Calculated properties

## V4Cr3Fe2 [P-3m1]
DFT-r2SCAN results
mean Bader charge (V): 0.59 e
mean Bader charge (Cr): -0.19 e
mean Bader charge (Fe): -0.91 e

## ScW$_{4}$O$_{12}$ [C2/m, No. 12]
r2SCAN+U results
resistivity times mean free path along worst axis: 81.0 ×10⁻¹⁶ Ω m²

## MgPt$_{2}$Sn$_{2}$ [Pmmn, No. 59]
DFT-r2SCAN results
reflectance (450 nm): 48 %
reflectance (550 nm): 60 %
reflectance (633 nm): 64 %
reflectance (650 nm): 65 %

## KRa$_{4}$F$_{10}$ [I4/m, No. 87]
DFT-r2SCAN results
magnetisation: 0.036 T
spin polarisation at Fermi level: -99 %

## SrLaAuS$_{3}$ [Cmcm, No. 63]
DFT-r2SCAN results
electron density of states mass: 0.32 m_e
effective density of conduction states at 300 K: 4.5e+18 per cm³
distance to the next conduction band: 0.31 eV
hole mass: 1.3 m_e
hole density of states mass: 1.5 m_e
effective density of valence states at 300 K: 4.8e+19 per cm³

## Ca$_{2}$Cu$_{4}$SnSb$_{3}$ [P$\bar{4}$m2, No. 115], 119Sn nuclear gamma resonance (NGR) spectrum
DFT-r2SCAN results
isomer shift against CaSnO3 or SnO2 (Sn): 2.24 mm/s
quadrupole splitting (Sn): 1.79 mm/s
field gradient Vzz (Sn): -21.6 ×10²¹ V/m²
field gradient's asymmetry (Sn): 0.00

## AgPdO(PO$_{4}$) [P$\bar{1}$, No. 2]
DFT-r2SCAN results
mean Bader charge (Ag): 0.87 e
mean Bader charge (Pd): 1.54 e
mean Bader charge (P): 3.84 e
mean Bader charge (O): -1.25 e

## CoSn [P6$_{3}$/mmc, No. 194]
DFT-r2SCAN results
largest spin moment within a sphere: 1.35 μB
best other order less best altermagnet: -285 meV per magnetic atom